Compound & Symmetry & System & Theory & Remark & Result \\
\hline
tetragonal PtCaGeSi$_{2}$(100) slab & I4mm, no. 107 & slab thickness = 10.7 Å & r2SCAN+SOC & - & density of states within about 0.2 eV of the Fermi level 0.315 states/eV per atom \\
2H-tungsten ditelluride & - & Sc substituting for W (ScW), 1-in-8 replacement & PBEsol & doubtful: the moment doesn't fit the electron count, so bands are partly filled on this k-mesh & theoretical gap between filled and empty levels 0.000 eV \\